Task: estimate the r2SCAN+rVV10//rev-vdW-DF2 result for CH2OH(ads) → CH2(ads) + OH(ads) on ScSi(010) (Sc/Si termination, cell axes c < a < b) (remark: the same calculation in rev-vdW-DF2 missed its lab check).
Answer: forward activation barrier from the adsorbed reactant 0.70 eV

Q: What does ωB97X-D3(BJ) give for the TS of the silylation WF6(g) + SiH2Cl2(g) → W(SiHCl2)F5(g) + HF(g) (singlet pathway)?
A: The breaking W–F bond length is 2.07 angstrom, the Mayer bond order of the breaking W–F bond is 0.61, the breaking H–Si bond length is 1.90 angstrom, the Mayer bond order of the breaking H–Si bond is 0.24, the length of the forming W–Si bond is 2.76 angstrom and the MBO(W···Si) for the bond being formed is 0.56.

Task: estimate the HISS + transition-state theory with a kT/h prefactor result for oxygen vacancy near the a-Al2O3/a-InGa3Zn2O8 interface (0.8 Å into the amorphous InGa3Zn2O8 from interface 2, total charge 0, reaction: the O vacancy + H2 → 2 H on its cations) (remark: one path at one site in one model; not checked against measurements).
Answer: log10(k_rev/s⁻¹) with zero-point energy correction at 125 °C -7.0 and log10(k_rev/s⁻¹) with zero-point energy correction at 400 °C 1.4

Q: What does HSE06-D3(BJ)//r2SCAN+rVV10 give for the reaction O-GaEt2* + NH3 → O-GaEt(NH2)* + C2H6 (co-reactant's ligand exchange; following O-H* + GaEt3 → O-GaEt2* + C2H6; the grafted Ga is bonded to one O and one OH of the surface) on hydroxylated (101) surface of α-cristobalite SiO2, 4.9 OH nm⁻², all single silanols (slab model with a 1.63 nm² lateral cell) (remark: r2SCAN+rVV10 missed its lab check on barriers)?
A: The forward reaction barrier from the adsorbed state is 1.27 eV, the transition-state energy relative to the separated reactants is 0.24 eV and the Ea,rev (from adsorbed products) is 0.94 eV.

Q: What does DFT (PBEsol) give for the band of the Si-H stretch of SiH bonded to Ge and two Si (one mode per cell) at the reacting site before the step GeH3* → GeH* + H2(g) (at two bonded surface atoms (Ge-GeH3 and Ge-H)) on otherwise H-passivated (110) surface of Si (computational cell 1.3 nm² in area)?
A: The harmonic frequency ω is 2084 cm^-1.

Task: estimate the scalar-relativistic CCSD(T) result for an isolated pair of neutral P and I atoms (lowest electronic state found, relative to the separate atoms) (remark: not checked against measurements).
Answer: interatomic potential energy U(r) at r = 1 Å 145.0 eV, interatomic potential energy U(r) at r = 1.1 Å 99.81 eV, interatomic potential energy U(r) at r = 1.2 Å 68.82 eV, interatomic potential energy U(r) at r = 1.3 Å 46.75 eV, interatomic potential energy U(r) at r = 1.4 Å 30.94 eV and interatomic potential energy U(r) at r = 1.5 Å 19.78 eV

Q: What does r2SCAN+rVV10//rev-vdW-DF2 give for the reaction 4/3 AlH3(N(CH3)3)(g) + MoBr4(g) → Mo(s) + 4/3 AlBr3(g) + 4/3 N(CH3)3(g) + 2 H2(g) (remark: this method missed its lab check, putting depositions too far uphill)?
A: The ΔEel for the reaction is -2.90 eV, the Gibbs reaction energy at 200 °C, all gases at 1 bar each is -4.26 eV, the Gibbs reaction energy at 300 °C, all gases at 1 bar each is -4.53 eV and the Gibbs reaction energy at 400 °C, all gases at 1 bar each is -4.79 eV.

Q: What does rev-vdW-DF2 give for gaseous Ba(C14H23)2(thf) (C14H23 has SMILES CC(C)c1cc(C(C)C)c(C(C)C)[cH-]1) (from the crystal with space group C2/c, 2 formula units per primitive cell, hypothetical packing copied from the Sr analogue)?
A: The total dipole moment μ_tot is 6.82 D, the mean Ba-O bond length is 2.783 angstrom and the mean Ba-C bond length is 2.990 angstrom.